First-principles data

## SiO2/4H-SiC (polar faces), Si atom (bonded to 3 C at 1.80 to 1.81 Å; 2.4 Å from the defect's centre; 3.6 Å into the 4H-SiC from the interface at the Si face (0001) of 4H-SiC) at a C vacancy (charge +2; 1.3 Å into the 4H-SiC from the interface at the Si face (0001) of 4H-SiC) in a stack
hybrid DFT (HSE06) results
remark: one small model of the interface; atoms move off their sites
IAO partial charge on Si in the ground state: 1.17 e

## Si3N4 on the polar faces of Al0.25Ga0.75N, Si atom (bonded to 4 N at 1.71 to 1.87 Å; 1.9 Å from the defect's centre; 1.2 Å into the amorphous Si3N4 from the interface at the N face (000-1) of Al0.25Ga0.75N) at an N dangling bond (backed by two Ga and one Al) (charge -1; 0.7 Å into the Al0.25Ga0.75N from the interface at the N face (000-1) of Al0.25Ga0.75N) in a stack
hybrid DFT (HSE06) results
remark: one small model of the interface; the defect has rebonded away from its first site
IAO partial charge on Si in the ground state: 1.44 e

## film of SiO2 on (001) Si0.75Ge0.25 fully strained to Si, Si atom (bonded to 1 O at 1.64 Å, 2 Si at 2.33 to 2.35 Å and 1 Ge at 2.39 Å; bonded to the added O; 1.0 Å into the Si0.75Ge0.25 from the interface) at a Si dangling bond (backed by two Si and one Ge, a model of the Pb1 centre) with added OH (charge 0; 0.2 Å into the amorphous SiO2 from the interface) in a stack
hybrid DFT (HSE06) results
remark: one small model of the interface; the alloy is an ordered stand-in
IAO partial charge on Si in the ground state: 0.50 e

## SiO2/GaN structure with polar interfaces, added Si atom (bonded to 3 N at 1.88 to 1.93 Å; 0.6 Å into the GaN from the interface at the Ga face (0001) of GaN) at a Ga dangling bond (backed by three N) with Si in place of the Ga (charge 0; 0.6 Å into the GaN from the interface at the Ga face (0001) of GaN) in a stack
hybrid DFT (HSE06) results
remark: one small model of the interface
IAO partial charge on Si in the ground state: 0.72 e

## nitrided SiO2 film on the Si(001) substrate, Si atom (bonded to 1 F at 1.61 Å and 3 Si at 2.33 to 2.37 Å; bonded to the added F; 0.6 Å into the Si from the interface) at a Si dangling bond (backed by three Si, a model of the Pb1 centre) with added F (charge 0; at the interface) in a stack
hybrid DFT (HSE06) results
remark: one small model of the interface
IAO partial charge on Si in the ground state: 0.55 e